Calculated properties

Within r2SCAN with semicore states, an O atom (bonded to 3 In and 1 Zn at 2.04 to 2.37 Å) in amorphous In-Ga-Zn oxide (In:Ga:Zn = 2:2:1) (defect-free, quenched sample 6) (remark: such values missed their lab check; a learned potential made the glass) is found to have a ¹⁷O NMR quadrupolar coupling parameter C_Q of -5.03 MHz.
An O atom (bonded to 2 In and 1 Ga; 3.06 Å from the defect) at an O vacancy holding one H (charge -1; as H on metal; the missing O was bonded to 2 In, 1 Ga and 1 Zn; nearest metals In at 1.9 Å, Ga at 1.9 Å, Zn at 2.0 Å, In at 2.7 Å and Ga at 3.6 Å) in amorphous InGaZnO4 (cooled at 270 K/ps) was studied in HSE06 on r2SCAN geometries (remark: such values missed their lab check; a learned potential made the glass; it may ionize in a larger cell; metals trap two of the electrons, and in HSE06 such forms are almost never as stable as charge +1), where its ¹⁷O NMR quadrupolar coupling parameter C_Q equals 6.02 MHz.